Simulation summary

formula & space group & theory & remark & energy of mixing from LiLaPd and CdLaPd in the P-62m structure [meV/atom] \\
\hline
LiCd2La3Pd3 & Amm2, orthorhombic & r²SCAN & doubtful: it includes the strain energy of another functional's geometry & 2.506 \\